We ran a learned potential on LiCu2 [Fd-3m] (pair: Cu Li) and found that its energy cost of the most favorable two-atom site exchange from a machine learning interatomic potential, in cells relaxed by that potential and not by DFT is 0.64 eV and its machine-learned potential energy difference, lowest competing ordering minus the given structure, in cells relaxed by that potential and not by DFT (smallest cells, or any size if clearly below that structure) is 87 meV/atom. We ran a learned potential on tetragonal Al4ZnNi [I41/amd] (pair: Al Zn) and found that its energy cost of the most favorable two-atom site exchange from a machine learning interatomic potential, in cells relaxed by that potential and not by DFT is 0.79 eV and its machine-learned potential energy difference, lowest competing ordering minus the given structure, in cells relaxed by that potential and not by DFT (smallest cells, or any size if clearly below that structure) is 63 meV/atom. When Hf2Zr2O [P4/mmm] (pair: Hf Zr) is calculated with a learned potential, the energy cost of the most favorable two-atom site exchange from a machine learning interatomic potential, in cells relaxed by that potential and not by DFT is 0.02 eV and the machine-learned potential energy difference, lowest competing ordering minus the given structure, in cells relaxed by that potential and not by DFT (smallest cells, or any size if clearly below that structure) is 14 meV/atom.